DFT results

crystal, space group, method, result
LaAuZn3, Cmcm, r²SCAN, "optical dielectric constant (real part, 633 nm) -7.8; imaginary permittivity ε″ at 633 nm 16"
La4Co2Ag, Cmcm, r²SCAN, "optical dielectric constant (real part, 633 nm) -5.8; imaginary permittivity ε″ at 633 nm 20"
Mg2PaN3, Immm, HSE06, calculated E_gap 3.10 eV
Rb3Mo2Cl9, "P6_3/mmc, #194", r2SCAN+U+rVV10, average atomic basin volume of rubidium from Bader analysis 27.8 Å^3; average atomic basin volume of molybdenum from Bader analysis 13.7 Å^3; average atomic basin volume of chlorine from Bader analysis 30.0 Å^3